Formula  Symmetry  System  Method  Work function [eV]
Ba3Pt2Zn2As4  C2/m  (11-2) surface  DFT-r2SCAN  3.21